HISS run on Ba2ScBiN6 (P4/mmm) finished: D(E) averaged from about 0.2 eV below to about 0.2 eV above E_F = 0.692 states/eV per atom
DFT (LDA) run on BaAg2SnSe2Te2 (Fmm2) finished: D(E) averaged from about 0.2 eV below to about 0.2 eV above E_F = 0.026 states/eV per atom
optB88-vdW run on Ni3Te4 (No. 166), at 10 gigapascals finished: D(E) averaged from about 0.2 eV below to about 0.2 eV above E_F = 0.656 states/eV per atom
DFT (PBEsol) run on Au4CaP2 (No. 166) finished: D(E) averaged from about 0.2 eV below to about 0.2 eV above E_F = 0.197 states/eV per atom
LDA (VWN) run on NaAu5Zn (I-4m2) (remark: doubtful: the k-mesh, or the interpolation on it, may be too coarse) finished: D(E) averaged from about 0.2 eV below to about 0.2 eV above E_F = 0.202 states/eV per atom
WC run on NbRu3 (No. 139) finished: D(E) averaged from about 0.2 eV below to about 0.2 eV above E_F = 1.076 states/eV per atom, avg. Fermi velocity v_F = 4.352 10⁵ m/s
DFT (r2SCAN) run on AuSn4 (No. 88) finished: D(E) averaged from about 0.2 eV below to about 0.2 eV above E_F = 0.478 states/eV per atom
DFT (r2SCAN) run on 211 MAX phase AlCTi2, biaxially strained by +3% in the (10-10) plane finished: D(E) averaged from about 0.2 eV below to about 0.2 eV above E_F = 0.334 states/eV per atom, strain energy E_s = 25.37 meV atom⁻¹, mean biaxial stress (tension positive) = 9.180 GPa
WC run on Cu2GeSb2SiTi2 (No. 115), using the Zr2Cu2GeSiSb2 cell parameters finished: D(E) averaged from about 0.2 eV below to about 0.2 eV above E_F = 0.368 states/eV per atom
DFT (r2SCAN) run on TaWZr2C4 (R-3m), on the lattice of VWZr2C4 finished: D(E) averaged from about 0.2 eV below to about 0.2 eV above E_F = 0.278 states/eV per atom
DFT (PBEsol) run on PbSnTe4Zn2 (No. 160) finished: D(E) averaged from about 0.2 eV below to about 0.2 eV above E_F = 0.182 states/eV per atom
HSEsol run on Pd2Se3 (No. 166), at 2 gigapascals finished: D(E) averaged from about 0.2 eV below to about 0.2 eV above E_F = 0.426 states/eV per atom
AM05 run on C2W2Zr (No. 71) finished: D(E) averaged from about 0.2 eV below to about 0.2 eV above E_F = 0.487 states/eV per atom
DFT (PBEsol) run on IrSn2 (No. 225), biaxially strained by +1.5% in the (110) plane finished: D(E) averaged from about 0.2 eV below to about 0.2 eV above E_F = 0.433 states/eV per atom, avg. Fermi velocity v_F = 7.336 10⁵ m/s, strain energy E_s = 3.598 meV atom⁻¹, mean biaxial stress (tension positive) = 2.178 GPa
DFT (PBEsol) run on CrFeIr2 (No. 47), biaxially strained by +1% in the (001) plane (remark: doubtful) finished: D(E) averaged from about 0.2 eV below to about 0.2 eV above E_F = 1.014 states/eV per atom, avg. Fermi velocity v_F = 3.337 10⁵ m/s, spin polarization P close to the Fermi level = -2.47 %, highest spin moment of any atom = 2.362 Bohr magnetons, magnetocrystalline anisotropy per atom (positive favours an easy axis over an easy plane) = -0.312 meV atom⁻¹, K_u = -3.875 MJ/m³
HSE12s run on Ir8W (No. 139) finished: D(E) averaged from about 0.2 eV below to about 0.2 eV above E_F = 0.562 states/eV per atom